Computed values

## hexagonal CaNi$_{2}$Si (P6$_{3}$/mmc, No. 194), ion: Ni, by: vacancy, directions: 1
r2SCAN (on a learned potential's structures, which DFT didn't relax again where its forces were small, with any size correction from that potential's own relaxations) results
E$_{m}$(V_Ni) along the lowest-barrier path: 0.51 eV